DFT results

bare amorphous HfO2, reaction Hf(Me2amd)2* + H(Me2amd)(g) → Hf(Me2amd)3* + H* (on O) (Me2amd = N,N'-dimethylacetamidinate) at a top Hf atom (originally bonded to 5 O), 1.19 nm² cell / ωB97M-V//r2SCAN+rVV10 (remark: not checked against measurements; a state may be metastable; crowded by its periodic images; one patch of a glass that a learned potential made; the last uptake includes an O atom's return to its site) / ligand uptake energy (negative = exothermic) -1.07 eV
MgCl2 surface with (10-14) orientation, reaction MgH* + Cl* + H2(g) → MgH2* + HCl(g) at a top Mg atom (originally bonded to 5 Cl), 1.56 nm² supercell / HSE06-D3(BJ)//r2SCAN+rVV10 (remark: not checked against measurements) / ligand uptake energy (negative = exothermic) 2.20 eV
bare rutile SnO2(110), reaction Sn* + CH3OH(g) → Sn(OCH3)* + H* (on O) at a top Sn atom (originally bonded to 5 O), 1.29 nm² cell / rev-vdW-DF2//r2SCAN+rVV10 (remark: not checked against measurements; sensitive to the slab's thickness) / ligand uptake energy (negative = exothermic) -1.76 eV
α-AlF3(01-12) with an added AlF3 monomer, reaction Al(acac)2* + F* + Hacac(g) → Al(acac)3* + HF(g) at the added Al atom (originally bonded to 5 F), 1.92 nm² supercell / HSE06-D3(BJ)//r2SCAN+rVV10 (remark: not checked against measurements; a state may be metastable; crowded by its periodic images) / ligand uptake energy (negative = exothermic) -0.04 eV